Computed values

Within PBEsol, an SnS-type monolayer of SnS (at +2% biaxial strain, in a form with no polar shift, on the polar form's lattice) (remark: not checked against measurements) is found to have an energy relative to the polar form of 15.79 meV per 4-atom cell. Within LDA, an SnS-type monolayer of SnSe (in a form with no polar shift, on its own relaxed lattice) (remark: not checked against measurements; it has no polar well) is found to have an energy relative to the polar form of 0.00 meV per 4-atom cell.